First-principles data

Within r²SCAN, orthorhombic ScVB4 [Immm] (using the ScTaB4 cell parameters) is found to have a mean nearest-neighbour distance of 1.996 Å and an average V-site bond length (12 nearest neighbors) of 2.460 Å.
monoclinic CoSn2I6 [C2/m] (using the CoPb2I6 cell parameters) was studied in r²SCAN+rVV10, where its mean nearest-neighbour distance equals 2.945 Å and its average Sn-site bond length (6 nearest neighbors) equals 3.178 Å.